Computed values

Q: What does PBEsol give for a neutral Vac_N center (next to 6 Sc) in ordered Sc0.75In0.25N [P4/mmm] (simulation box of 32 atoms) (remark: doubtful)?
A: The total spin moment per cell is 0.407 μB and the largest single-site spin moment (m_max) is 0.030 μB.

Task: estimate the PBEsol result for C substituting for N (site 5 of 6) in InAlN2 [P3m1] (16.7% C) (remark: doubtful).
Answer: total spin moment per cell 0.210 μB and largest single-site spin moment (m_max) 0.120 μB